compound & symmetry & system & theory & result & experimental value \\
\hline
Ti4Mo & C2/m & - & EAM (force field) & incompressibility 124 GPa & - \\
L12 TiRh$_{3}$ & - & uniaxial strain ∥ [111]: -3% & DFT-HSE06 & calculated E$_{g}$ 0.00 eV & unstrained TiRh3 (Pm-3m): band gap = 0 eV (a metal, no gap) \\